{"formula": "bilayer of GaSe-type Ga2SeTe (Te-Ga-Ga-Se from the bottom) on SnSe2 in AbC BccB stacking", "case": "stacking listed bottom to top, anions in uppercase, layers strained to a common in-plane lattice constant", "xc": "r2SCAN+rVV10", "remark": "not checked against measurements; rough, as the gap is nearly or fully closed", "energy relative to AbC AbbA stacking [meV per unit cell]": 1.66, "perpendicular distance between facing atomic planes of neighbouring layers [angstrom]": 3.355, "electrostatic potential jump from the vacuum below to the vacuum above [mV]": -120.0, "interlayer shear mode (SM) frequency for rigid layers [cm⁻¹]": 13.7, "interlayer breathing mode frequency in the rigid-layer approximation [cm⁻¹]": 24.4, "electron transfer between the layers (positive when the upper layer gains electrons) [×10¹² cm⁻²]": -6.77}
{"formula": "HfO2(-111) (monoclinic, fluorinated, 18.3 F/nm²)", "case": "recoil ejection of HfF from the surface, one trajectory at a recoil energy of 22.28 eV, collective outward-normal kick to HfF including bridging ligands, 3 Hf-O, 3 Hf-F and 1 F-Hf surface bonds, Hf 2.23 Å below the highest atom, 1.31 nm² cell, 0 K, departing species defined as the kicked atoms and any ligands hanging on them, excluding any that split off", "xc": "r2SCAN molecular dynamics", "sum of the atomic-sphere magnetic moments of the departing fragment at 12.83 fs [Bohr magnetons]": 0.00, "sum of the atomic-sphere magnetic moments of the departing fragment at 23.14 fs [Bohr magnetons]": 0.00, "sum of the atomic-sphere magnetic moments of the departing fragment at 36.39 fs [Bohr magnetons]": 0.00, "sum of the atomic-sphere magnetic moments of the departing fragment at 50.23 fs [Bohr magnetons]": 0.00, "sum of the atomic-sphere magnetic moments of the departing fragment at 65.19 fs [Bohr magnetons]": 0.00, "sum of the atomic-sphere magnetic moments of the departing fragment at 82.41 fs [Bohr magnetons]": 0.00}
{"formula": "reaction [Hf(C2H3O2)2(OH)2(H2O)2](aq) ⇌ [Hf(C2H3O2)2(OH)3(H2O)]⁻(aq) + H⁺(aq)", "case": "ligand, in any protonation state: acetate", "xc": "LC-ωPBE-D3(BJ)/SMD//B3LYP-D4 with no outer waters and a literature proton hydration energy", "remark": "the same calculation in ωB97M-V/SMD missed its lab check; the method's mean absolute error on like measurements is 4.1 log units", "pKa (25 °C)": 7.7}
{"formula": "alpha-Al2O3", "sg": "R-3c", "case": "Na on Al's site, net spin 2 μB at charge 0 and 1 μB at charge -1", "xc": "DD-r2SCAN + one-dimensional multiphonon theory with HSE06 coupling", "remark": "from an extrapolated curve; near or past the s-wave limit, so it only shows fast capture; such values missed their lab check badly, and real capture can be far faster", "σp (direct multiphonon, 300 K, q = -1) [cm²]": 2e-14}
{"formula": "C-type yttrium oxide", "case": "H(i)–F(O) pair, charge -1, spin 1/2, about C1 symmetry, nucleus: Y with 5 O at 2.20 to 2.34 Å and 1 F at 2.35 Å, with the most spin", "xc": "DD-PBE0 on HSE06 geometries", "site spin magnetisation (Voronoi-cell integration) [electrons]": 0.202}
{"formula": "exchange reaction BBr3(g) + AlI3(g) → BBr2I(g) + AlBrI2(g)", "xc": "ωB97X-D3(BJ)", "TS entropy at 298 K and 1 bar relative to separated reactants (singlet pathway, step 1 of 2) [J/(mol K)]": -173.2, "ZPE(TS) − ΣZPE(separated reactants) for step 1 of 2 on the singlet path [kJ mol⁻¹]": 0.2}
{"formula": "α-cristobalite SiO2(101) with 4.9 single silanols per nm²", "case": "O atom (in CH5O3Si; bonded to 2 O) of the adsorbed product of the step O-SiH2Me* + O3 → O-SiHMe(OOOH)* (earlier: SiH3Me binds at O-H and loses H as H2), coverage 0.61 per nm²", "xc": "HSE06 ΔSCF on r2SCAN+rVV10 geometries", "remark": "not checked against measurements; the product may have lower forms; less sure, as electrons probably drifted into a level that the hole pulls down", "core-level O 1s binding-energy shift relative to O bonded to 2 O in gaseous O3 [eV]": -6.57}
{"formula": "ordered AlSb0.5As0.5", "sg": "P-4m2", "case": "Co(Al), chemically ordered alloy", "xc": "r2SCAN+rVV10 with HSE06 band edges", "remark": "spin-orbit coupling matters here, and is left out; less sure for a partly filled d or f shell; this method missed its lab check", "(0/−) acceptor level above the valence band [eV]": 0.55, "(0/−) acceptor level below the conduction band [eV]": 0.78}